DFT results

Task: estimate the r2SCAN result for tetragonal ScPdPtCu [I-4m2].
Answer: small-sphere absorption in water over the 400–700 nm range 13 μm²/μm³ and small-sphere absorption in water over the 700–1350 nm range 4.0 μm²/μm³

Q: What does r2SCAN give for tetragonal Ti₄CoNi [P4/mmm]?
A: The small-sphere absorption in water over the 400–700 nm range is 13 μm²/μm³ and the small-sphere absorption in water over the 700–1350 nm range is 4.3 μm²/μm³.